Simulation summary

compound; symmetry; functional; result
triclinic Br2 I4 In1 Rb2 Sc1; P-1; r²SCAN; mean nearest-neighbour distance of Br 2.626 angstrom
triclinic Br5 Cl1 Ga2 Rb2; P1; r²SCAN; mean nearest-neighbour distance of Br 2.394 angstrom
triclinic Br3 Cl1 Cs1 O1 V1; P1; r²SCAN; mean nearest-neighbour distance of Br 2.445 angstrom
CaTlInBrCl3; Cm; r²SCAN; "mean nearest-neighbour distance of Br 2.940 angstrom; mean nearest-neighbour distance of Cl 2.712 angstrom"
triclinic Br4 Cl2 Lu1 Rb3; P-1; r²SCAN; mean nearest-neighbour distance of Br 2.763 angstrom
triclinic Ag2 Au2 Br3 Cl5; P1; r²SCAN+D3(BJ); mean nearest-neighbour distance of Br 2.450 angstrom
orthorhombic Br1 Cl3 In2 Se1; Fmm2; HSE06; mean nearest-neighbour distance of Br 2.613 angstrom
monoclinic Ag2 Br1 Cl5 Pb2; Cm; PBEsol; "mean nearest-neighbour distance of Br 2.845 angstrom; mean nearest-neighbour distance of Cl 2.604 angstrom"